Simulation summary

r²SCAN+rVV10 gives the reaction SiCl2(g) + Cl* → SiCl3* (insertion in a surface bond) at a surface Si atom on Si(110) surface with Cl termination (1.25 nm² cell) (remark: includes the strain of a crowded layer) a zero-point energy correction to the activation energy from the adsorbed state of 0.01 eV, a ZPE(TS) − ZPE(separated reactants) of 0.02 eV, a ΔZPE_ads before reaction of 0.01 eV and a ΔZPE of reaction (separated reactants → product) of 0.05 eV. r²SCAN+rVV10 gives the etch step (*O)SiF3 + FNO(g) → *ONO + SiF4(g) (FNO breaking the last Si-O back bond; once the site has reacted with 2 HF) on amorphous SiO2 with a surface OH density of 4.1 nm⁻² (at the Si that starts bonded to F at 1.56, F at 1.57, F at 1.57 and O at 1.60 Å, whose 1.60 Å bond breaks, 1.45 nm² cell) (remark: one patch of a glass that a learned potential made; one site of one small amorphous model; the surface is metastable, as it has a lower form) a ZPE correction to the activation energy from the adsorbed state of 0.00 eV, a ΔZPE (separated reactants → TS) of 0.02 eV, a ZPE correction to E_ads (before reaction) of 0.02 eV and a ΔZPE of reaction (isolated reactants to isolated products) of 0.01 eV.